{"compound": "Sc3AuIn2", "space_group": "P4/mmm", "method": "HSEsol", "calculated bandgap energy [eV]": 0.00}
{"compound": "MgAu4In2", "space_group": "I4/mmm", "method": "DFT-HSE06", "enthalpy of formation [eV per atom]": -0.21}